Computed values

[PBE0-D3(BJ)/SMD//B3LYP-D4] Si-N bond breaking by H2O (H3PO4-assisted, aqueous, Si3N4 cluster model Si(NH2)F2-NHSiH3), 3 additional explicit H₂O, etchant at 1 mol L⁻¹, associative reaction path (remark: this method missed its lab check): Gibbs free energy of the third intermediate (adduct) relative to the separated reactants at 25 °C = -49.5 kJ mol⁻¹, ΔG_IM4 relative to the sum of the isolated reactants (adduct, T = 25 °C) = -54.8 kJ mol⁻¹, G_rel of the 5th TS (Si-O bond scission, T = 25 °C, referenced to separated reactants) = 5.5 kJ mol⁻¹, relative Gibbs energy of intermediate 5 (adduct, 25 °C, separated reactants = 0) = -30.9 kJ mol⁻¹, Gibbs energy of the sixth transition state relative to the separated reactants (Si-O forms, 25 °C) = 4.2 kJ/mol, relative Gibbs energy of adduct IM6 at 25 °C (separated reactants = 0) = -44.7 kJ mol⁻¹